Calculated properties

We ran PBEsol on HSE06 geometries on C on the O site paired with Ga on the Zr site in monoclinic zirconia (charge +2, spin 1/2, on the O site with 3 Zr at a mean 2.09 Å, about C1 symmetry, nucleus: Zr with 6 O at 2.02 to 2.28 Å and 1 C at 2.68 Å, 2.68 Å from the atom with the most spin) (remark: the isotropic part lacks core polarization) and found that its b(⁹¹Zr) (axial hf coupling, A∥ = a + 2b) is -8.52 MHz.